compound  symmetry  functional  result
In(TeO3)Br  P2_1/c, monoclinic  r2SCAN+rVV10  bulk modulus 42 GPa
ZnMnGe2O6  P2_1/c, monoclinic  r2SCAN+U  electron mass (at 25° from c) 0.32 m_e; electron mass (at 5° from [101]) 0.36 m_e; electron mass (along b) 0.37 m_e
Rb2GeAs2  Ibam, orthorhombic  r2SCAN+rVV10  formation energy -0.52 eV/atom
GeTeBr  C2/m, monoclinic  r2SCAN+rVV10  band centre from the valence band top (filled shells, Te 5p) -3.03 eV; electrons per atom (filled shells, Br 4p) 5.3; band centre from the valence band top (filled shells, Br 4p) -2.86 eV
RbLaGe(CN2)4  I-4, tetragonal  HSE06  calculated least direct gap 5.31 eV; calculated band gap with spin-orbit coupling 5.05 eV
C30H40N2O2S4  P-1, triclinic  r2SCAN+rVV10  electron mass (along b) 0.75 m_e; electron mass (at 15° from the normal to the bc plane) 12 m_e
ScAsSe  I4/mmm, tetragonal  HSE06  calculated band gap 0.00 eV
Ag2Ge3Te4  C2/m, monoclinic  r2SCAN+rVV10  volume 26.4 Å³/atom
intermetallic ScMnCo  Imma, orthorhombic  r2SCAN  bulk modulus 106 GPa
intermetallic CaY2In3  P4/mmm, tetragonal  r2SCAN  mean interband ε2 from 800 to 2500 nm 27
Pd8GaAs2  Immm  r2SCAN  electrons per atom (filled shells, Pd 4d) 9.3; band centre from the Fermi level (filled shells, Pd 4d) -3.10 eV; electrons per atom (filled shells, Ga 4s) 1.2; band centre from the Fermi level (filled shells, Ga 4s) -7.08 eV; electrons per atom (filled shells, Ga 4p) 2.0; band centre from the Fermi level (filled shells, Ga 4p) -3.99 eV
intermetallic Pt2Au3  R-3m, rhombohedral  r2SCAN  bulk modulus 199 GPa
Pd6Cu5Te (palladium copper telluride)  Immm, orthorhombic  r2SCAN  volume 14.1 Å³/atom
L21 CeCu2In  -  r2SCAN  mean Bader basin volume (Ce) 19.9 Å³; mean Bader basin volume (Cu) 17.3 Å³; mean Bader basin volume (In) 22.1 Å³
Tl3(SeO4)2  R-3m, rhombohedral  r2SCAN+rVV10  plasma frequency 1.53 eV; rms Fermi velocity 2.79 ×10⁵ m/s; resistivity times mean free path 59.4 ×10⁻¹⁶ Ω m²; lowest plasma frequency 0.25 eV; highest plasma frequency 1.86 eV; resistivity times mean free path along best axis 40.0 ×10⁻¹⁶ Ω m²
intermetallic HfZr4Cu  P4/mmm, tetragonal  r2SCAN  width of hyperbolic range 0.00 eV; mean interband ε2 from 800 to 2500 nm 51
intermetallic La2Cu3Al5  Ibam, orthorhombic  r2SCAN  calculated band gap 0.00 eV
ScCr6Ge6 (scandium chromium germanide)  Amm2, orthorhombic  r2SCAN  electrons per atom (filled shells, Sc 3d) 1.9; band centre from the Fermi level (filled shells, Sc 3d) -2.33 eV; electrons per atom (filled shells, Cr 3d) 5.1; band centre from the Fermi level (filled shells, Cr 3d) -2.38 eV; electrons per atom (filled shells, Ge 4s) 1.4; band centre from the Fermi level (filled shells, Ge 4s) -9.08 eV
Na3Cd2Cl7 (sodium cadmium chloride)  Cmc2_1, orthorhombic  r2SCAN  hole mass (along c) 3.9 m_e; hole mass (along b) 5.9 m_e; hole mass (along a) 27 m_e
AsS2  C2, monoclinic  GW (G0W0@r2SCAN)  calculated band gap 2.74 eV
Ga2(HPO3)3  P63/m  r2SCAN shifted to the HSE06 gap  onset of direct absorption at 1 per μm 7.84 eV; calculated onset above band gap 0.31 eV; onset of direct absorption at 10 per μm 8.11 eV; direct absorption at 589 nm 0.00 per μm; efficiency of an ideal solar cell 0.5 μm thick by direct absorption 0.0 %
Ba3Nb2MoO9 (barium niobium molybdenum oxide)  P-3m1, trigonal  HSE06  calculated gap of one spin 1.77 eV
intermetallic Y2Mg3Ag  Pmm2, orthorhombic  r2SCAN  plasma frequency 3.75 eV; rms Fermi velocity 4.02 ×10⁵ m/s; resistivity times mean free path 15.5 ×10⁻¹⁶ Ω m²; lowest plasma frequency 3.46 eV; highest plasma frequency 4.13 eV; resistivity times mean free path along best axis 12.7 ×10⁻¹⁶ Ω m²
NaScS2 (sodium scandium sulfide)  R-3m, rhombohedral  HSE06  calculated least direct gap 3.68 eV; calculated band gap with spin-orbit coupling 2.71 eV
Y2NiGaGe5  Amm2  r2SCAN  volume 19.2 Å³/atom
C8H5CuN7O2  P-1, triclinic  HSE06  calculated band gap 3.26 eV
Ce2PuS6 (cerium plutonium sulfide)  Immm, orthorhombic  r2SCAN  electron mass (along a) 5.8 m_e
CaAgSeF  P4/nmm, tetragonal  r2SCAN  mean Bader basin volume (Ag) 18.4 Å³; mean Bader basin volume (Ca) 12.8 Å³; mean Bader basin volume (Se) 29.0 Å³; mean Bader basin volume (F) 13.3 Å³
intermetallic Ba2PdAg3  Fmmm, orthorhombic  r2SCAN  width of hyperbolic range 0.00 eV; mean interband ε2 from 800 to 2500 nm 15
Tl4TiSe4 (thallium titanium selenide)  P2_1/c, monoclinic  r2SCAN+rVV10 shifted to the HSE06 gap  refractive index at 589 nm (nearly perpendicular to the ab plane) 3.17; refractive index at 589 nm (at 8° from a) 3.29; refractive index at 589 nm (along b) 3.32
Ti4ON  I4_1md, tetragonal  r2SCAN  electrons per atom (filled shells, Ti 3d) 2.8; band centre from the Fermi level (filled shells, Ti 3d) -2.06 eV; electrons per atom (filled shells, O 2p) 4.9; band centre from the Fermi level (filled shells, O 2p) -7.85 eV; electrons per atom (filled shells, N 2p) 4.1; band centre from the Fermi level (filled shells, N 2p) -5.57 eV
Pb13O10Br6  C2/c, monoclinic  r2SCAN  distance to the next valence band 0.00 eV